First-principles data

According to HSE06, Ca$_{2}$LuN$_{4}$Ta (space group P2/c) has a magnetization M of 0.00 μ_B/atom. At the r2SCAN level, a B$_{2}$La$_{3}$N$_{3}$Ni$_{2}$(114) slab (space group I4/mmm) (non-spin-polarized) shows a γ$_{surf}$ of 1.17 J/m^2. According to r2SCAN, AsBi$_{4}$Si$_{23}$W$_{12}$ (space group I4/mmm) has a crystal density of 10.02 g/cm3, a signed distance to the hull of all other phases (positive above) of 22 meV/atom, an atomisation energy per atom of 5.62 eV per atom and a DOS at the Fermi level of 0.16 per eV per atom. According to r2SCAN, Hf$_{3}$O$_{12}$Pb$_{4}$Ti (space group Pm) has a bulk modulus B$_{0}$ of 136 GPa. According to r2SCAN+U, FeAsO4 (space group I41md) has a magnetization M of 0.00 μ_B/atom. According to r2SCAN, the (10-14) surface of ScInO3 (space group R-3) has a γ$_{surf}$ of 1.48 J/m^2. At the G0W0 from r2SCAN (with r2SCAN's spin-orbit coupling added) level, GeS$_{2}$ (space group I-42d) shows a smallest direct bandgap in single-shot GW (G₀W₀) with spin–orbit effects of 4.26 eV and a calculated energy difference between the lowest direct and fundamental quasiparticle gaps (G₀W₀ including spin–orbit coupling) of 0.04 eV. At the r2SCAN level, Mg6Cu2Zn (space group Immm) shows a crystal density of 3.36 g/cm3, a signed distance to the hull of all other phases (positive above) of 36 meV/atom, an atomisation energy per atom of 2.23 eV per atom and a DOS at the Fermi level of 0.34 per eV per atom. At the r2SCAN level, Li2CuSi (space group F-43m) shows a formation energy of -0.28 eV per atom. According to r2SCAN, BeIn6Te4 (space group P63mc) has a formation energy of -0.14 eV per atom. At the r2SCAN+rVV10 level, B$_{2}$CsO$_{6}$Ta (space group Pmn2$_{1}$) shows a magnetization M of 0.00 μ_B/atom. According to r2SCAN, Y3NiRh2 (space group Cmcm) has a magnetization M of 0.00 μ_B/atom. At the r2SCAN level, BaNb$_{4}$O$_{6}$ (space group P4/mmm) shows a crystal density of 6.96 g/cm3, a signed distance to the hull of all other phases (positive above) of -3 meV/atom, an atomisation energy per atom of 6.74 eV per atom and a DOS at the Fermi level of 0.21 per eV per atom. According to r2SCAN, Co$_{3}$Ga$_{4}$Pt (space group P4/mmm) has a crystal density of 10.77 g/cm3, a signed distance to the hull of all other phases (positive above) of 66 meV/atom, an atomisation energy per atom of 4.17 eV per atom and a DOS at the Fermi level of 0.28 per eV per atom. According to r2SCAN, B$_{2}$CNi$_{2}$Sm (space group I4/mmm) has a resistivity ρ at 300 K of 21.1 uOhm cm. At the r2SCAN level, CaGeO$_{3}$ (space group I4$_{1}$/a) shows a phonon mean free path at 50% cumulative lattice thermal conductivity at 300 K (BTE, r2SCAN) of 50.6 nm and a Γ$_{4ph}$/Γ$_{total}$ of heat-carrying phonons at 300 K (r2SCAN, BTE) of 4.0 %.